DFT results

Within DFT-HSE06, V_O in a-In-Ga-Zn-O (In:Ga:Zn = 2:1:1) (mean over 6 sites with 3 In + 1 Zn around the O site) (remark: a learned potential made the glass; not checked against measurements; the RPA puts such levels lower in energy; some of its traps are shallow in r2SCAN, and may ionise in a larger cell) is found to have a (2+/0) charge transition level below the CBM of -0.37 eV.
Within DFT-HSE06, the N-for-O substitution in amorphous In-Zn oxide with 1 In to every 2 Zn (at an O site originally bonded to Zn at 1.94 Å, In at 2.17 Å, In at 2.17 Å, Zn at 2.32 Å) (remark: a learned potential made the glass; not checked against measurements, and a related check on crystals missed; the RPA puts such levels lower in energy; one site in one model; includes a lasting rearrangement of the glass) is found to have a (+/-) charge transition level below the CBM of 0.67 eV.
Within DFT-HSE06, interstitial H in non-crystalline In-W oxide of metal ratio In:W = 5:1 (mean over samples) (remark: a learned potential made the glass; not checked against measurements; the RPA puts such levels lower in energy; single trapped electrons weren't searched, and may be lower in hybrids) is found to have a conduction band minimum minus the (+1/-1) transition level from the lowest formation energy over sites in each charge state (only the hydride included for -1) of -0.68 eV and a +1/-1 transition level depth below the conduction band edge, from the global-minimum site of each charge state of -0.25 eV.
Within DD-PBE0, O interstitial in amorphous In-Ga-Zn-O (In:Ga:Zn = 3:1:2) (at a site where it rests at charge 0 as a peroxide ion, with O bonded to Zn at 1.93 Å, In at 2.44 Å, and O bonded to In at 2.27 Å, In at 2.31 Å, In at 2.32 Å) (remark: a learned potential made the glass; not checked against measurements, and a related check on crystals missed; a single hole may be bound too weakly; one site in one model; includes a lasting rearrangement of the glass; a lower form of another sort isn't counted) is found to have a (0/-) charge transition level below the CBM of 0.94 eV, a (-/2-) charge transition level below the CBM of 1.89 eV, a (0/-) charge transition level above the VBM of 2.15 eV and a (-/2-) charge transition level above the VBM of 1.19 eV.
the N-for-O substitution in amorphous In-Ga oxide with 1 In to every 5 Ga (at an O site originally bonded to Ga at 1.84 Å, Ga at 1.85 Å, Ga at 2.14 Å) was studied in HISS (remark: a learned potential made the glass; not checked against measurements, and a related check on crystals missed; one site in one model), where its (+/-) charge transition level below the CBM equals 1.29 eV and its (+/-) charge transition level above the VBM equals 2.92 eV.
interstitial O in non-crystalline In-Zn oxide of metal ratio In:Zn = 5:1 (at a site where it rests at charge 0 as a peroxide ion, with O bonded to In at 2.19 Å, In at 2.20 Å, In at 2.64 Å, and O bonded to In at 2.13 Å, In at 2.29 Å) was studied in DFT-r2SCAN (remark: a learned potential made the glass; not checked against measurements, and a related check on crystals missed; a single hole may be bound too weakly; one site in one model; a lower form of another sort isn't counted), where its (-/2-) charge transition level below the CBM equals 0.61 eV and its (-/2-) charge transition level above the VBM equals 0.34 eV.
Within DFT-HSE06, an interstitial H atom (H_i) in macedonite (lead titanate) (remark: a lower state may be missing; a charge may not be stable; the host's gap is unsure) is found to have a (+/0) charge transition level below the CBM of 0.34 eV and a (0/-) charge transition level below the CBM of 0.13 eV.
the F-for-O substitution in amorphous Ga-Zn oxide with 5 Ga to every 1 Zn (at an O site originally bonded to Ga at 1.81 Å, Ga at 1.92 Å, Zn at 2.02 Å) was studied in DFT-HSE06 (remark: a learned potential made the glass; not checked against measurements; one site in one model; the ion has left its site, so it's more like an interstitial near a neutral vacancy), where its (+/-) charge transition level below the CBM equals -0.39 eV.
O interstitial in amorphous In-Ga-Zn-O (In:Ga:Zn = 3:2:1) (at a site where it rests at charge 0 as a peroxide ion, with O bonded to In at 2.28 Å, In at 2.43 Å, In at 2.49 Å, and O bonded to In at 2.14 Å, In at 2.20 Å, In at 2.43 Å) was studied in DFT-r2SCAN (remark: a learned potential made the glass; not checked against measurements, and a related check on crystals missed; a single hole may be bound too weakly; one site in one model; a lower form of another sort isn't counted), where its (0/-) charge transition level below the CBM equals 0.77 eV and its (0/-) charge transition level above the VBM equals 0.57 eV.
A substitutional Sr impurity at the Si site (Sr_Si) in ordered Ge0.25Si0.75 [P-4m2] (an ordered alloy, on the 2g site with 2 Si + 2 Ge neighbours at a mean 2.38 Å) was studied in DD-RSH-CAM (remark: a charge may not be stable; may be too deep; this method missed its lab check), where its (-/2-) charge transition level below the CBM equals 0.00 eV.
interstitial O in non-crystalline Ga-Zn oxide of metal ratio Ga:Zn = 1:5 (at a site where it rests at charge 0 as a peroxide ion, with O bonded to Zn at 2.02 Å, Zn at 2.03 Å, Zn at 2.10 Å, and O bonded to Zn at 1.96 Å, Zn at 2.16 Å) was studied in HSE06 (relaxed in HSE06) (remark: a learned potential made the glass; not checked against measurements, and a related check on crystals missed; the RPA puts such levels lower in energy; one site in one model; a lower form exists; includes a lasting rearrangement of the glass), where its (0/2-) charge transition level below the CBM equals 1.07 eV.
Within DFT-HSE06, interstitial B in HfZrO4 [Cmmm] (remark: a lower state may be missing; an unsure finite-size correction; the carriers may be the host's own; a charge may not be stable; the host's gap may be too narrow; this method missed its lab check) is found to have a (3-/5-) charge transition level below the CBM of 0.34 eV.